alpha-ZrPt: theory against experiment

Band gap. Calculations give 0.00 eV with GGA-PBEsol, 0.00 eV with SG4, 0.00 eV with DFT-LDA, 0.00 eV with r2SCAN+rVV10, 0.00 eV with HSE12s, 0.00 eV with HSE06 hybrid DFT, 0.00 eV with PW91, 0.00 eV with optB86b-vdW, 0.00 eV with GGA-PBE and 0.00 eV with r2SCAN meta-GGA. Measurements give 0 eV (a metal, no gap).

Formation energy. Calculations give -1.097 eV/atom with GGA-PBEsol, -1.268 eV/atom with HSE06 hybrid DFT, -1.058 eV/atom with revPBE+D3, -1.211 eV/atom with PET-MAD (a learned potential that was trained on r2SCAN), at its own relaxed structure and not DFT's, -1.207 eV/atom with r2SCAN meta-GGA, -1.078 eV/atom with MACE-MPA-0 (machine-learned potential), -1.143 eV/atom with r2SCAN-L, -1.187 eV/atom with r2SCAN+D4, -1.103 eV/atom with GGA-PBE, -1.334 eV/atom with B3LYP, -1.196 eV/atom with LAK, -1.1 eV/atom with revPBE, -1.109 eV/atom with DFT-LDA and -1.126 eV/atom with vdW-DF3-opt2. In the lab it is -190 kJ/mol, or -0.99 eV/atom (formation enthalpy).